Pd20 Te7 (space group R-3, rhombohedral), substitutional N impurity at the Te site (12-fold site), 1 out of 7; mBEEF; N(E) within ~0.4 eV of E<sub>F</sub> 0.515 states/eV per atom
Mg3 Pd1 Pt1 (space group Cmcm, orthorhombic), (001) slab, film thickness 9.1 Å; r2SCAN+SOC (remark: doubtful: it includes the strain energy of another functional's geometry); specific surface energy 1.15 J/m^2
Bi1 La2 O5 (space group C2, monoclinic); hybrid DFT (HSE06); unit-cell edge length a 5.667 Å; b-axis lattice constant 17.00 Å; lattice parameter c 5.590 Å
ordered Cs<sub>3</sub>Ta<sub>0.5</sub>Nb<sub>0.5</sub>Po<sub>4</sub> (space group P-43m, cubic); DD-RSH-CAM; computed band gap 2.27 eV